Simulation summary

Formula  Symmetry  System  Functional  Remark  Hf-177 isotropic HFCC [MHz]  ¹⁷⁷Hf dipolar HFC A_dip (A∥ = A_iso + 2A_dip) [MHz]
monoclinic HfO2  P2_1/c  (Ba_Hf + Li_i) complex, charge 0, spin 1/2, about C1 symmetry, nucleus: Hf with 7 O at 2.02 to 2.22 Å, 2.17 Å from the atom with the most spin  r²SCAN on HSE06 geometries  this charge is never the stable one; the isotropic part lacks core polarization  -11.3  -0.59
HfZrO4  Pc  Rh_Hf, polar orthorhombic phase, Hf and Zr in alternate (001) planes, charge -2, spin 1/2, about C1 symmetry, nucleus: Hf with 7 O at 2.07 to 2.24 Å, 3.55 Å from the atom with the most spin  PBEsol on HSE06 geometries  hardly checked against measurements for such a metal; the isotropic part lacks core polarization  -1.35  0.28